Calculated properties

Crystal, Space group, System, Theory, Remark, ⁷³Ge Fermi contact hyperfine interaction [MHz], ⁷³Ge axial hyperfine parameter b (defined by A∥ = a + 2b) [MHz]
diamond-cubic Ge, Fd-3m, "N on Ge's site next to a vacancy of Ge, at the measured lattice, charge -2, spin 1/2, about Cs symmetry, nucleus: Ge with 4 Ge at 2.45 to 2.47 Å, 4.32 Å from the atom with the most spin, mean of 2 alike", HSE06, probably depends on the cell's size; sensitive to the k-mesh; the isotropic part lacks core polarization, -4.59, -0.99